First-principles data

[r2SCAN] Ba3SrAg4P2As2 [Cm, No. 8]: average bond length from Sr to its 12 closest atoms = 3.382 Å, average bond length from Ba to its 12 closest atoms = 3.444 Å
[PBEsol] SrCa2In3Bi6 [C2/m, No. 12]: average bond length from Sr to its 12 closest atoms = 3.470 Å, average bond length from Ca to its 12 closest atoms = 3.436 Å
[r2SCAN] Sr2MgTeO6 [C2/m, No. 12]: average bond length from Sr to its 12 closest atoms = 2.807 Å